Computed values

Q: What does ωB97X-D3(BJ) give for gaseous Mn(iPr-amd)2⁺ (quintet, cation of: bis(N,N'-diisopropylacetamidinato)manganese)?
A: The shortest central atom–ligand distance d(Mn–N) is 1.943 angstrom, the maximum centre-to-ligand Mn–N distance is 1.966 angstrom, the smallest ∠(N–Mn–N) is 68 ° and the largest N–Mn–N bond angle is 166 °.